Simulation summary

r2SCAN+rVV10 run on Np₂LaK₃Te₆ (C2/m) finished: effective density of states in the valence band at 300 K = 1.3e+19 cm⁻³, energy offset ΔE to the next same-spin valence band = 0.10 eV, absolute energy difference between the majority- and minority-spin VBMs = 0.91 eV
DFT-r2SCAN run on Eu2AmTaO6 (P21/c) finished: effective density of states in the valence band at 300 K = 1e+21 cm⁻³, energy offset ΔE to the next same-spin valence band = 0.00 eV
DFT-r2SCAN run on InAl2CrS6 (C2/c) finished: effective density of states in the valence band at 300 K = 7.9e+19 cm⁻³, energy offset ΔE to the next same-spin valence band = 0.06 eV, absolute energy difference between the majority- and minority-spin VBMs = 0.03 eV
r2SCAN+U+rVV10 run on MoRb₂Br₂F₄ (I4/mmm) finished: effective density of states in the valence band at 300 K = 3.9e+20 cm⁻³, energy offset ΔE to the next same-spin valence band = 0.00 eV, absolute energy difference between the majority- and minority-spin VBMs = 0.94 eV
DFT-r2SCAN run on aragonite-type europium(II) carbonate finished: effective density of states in the valence band at 300 K = 2.5e+21 cm⁻³, energy offset ΔE to the next same-spin valence band = 0.00 eV
r2SCAN+U+rVV10 run on Sn₂TiRbCl₈ (P-1) finished: effective density of states in the valence band at 300 K = 1.6e+20 cm⁻³, energy offset ΔE to the next same-spin valence band = 0.86 eV, absolute energy difference between the majority- and minority-spin VBMs = 0.89 eV
DFT-r2SCAN run on K₂EuWO₈P (Ibca) finished: effective density of states in the valence band at 300 K = 5.8e+20 cm⁻³, energy offset ΔE to the next same-spin valence band = 0.00 eV, absolute energy difference between the majority- and minority-spin VBMs = 0.36 eV
r2SCAN+rVV10 run on NaTlNpCl6 (P-31c) finished: effective density of states in the valence band at 300 K = 6.1e+20 cm⁻³, energy offset ΔE to the next same-spin valence band = 0.00 eV, absolute energy difference between the majority- and minority-spin VBMs = 0.24 eV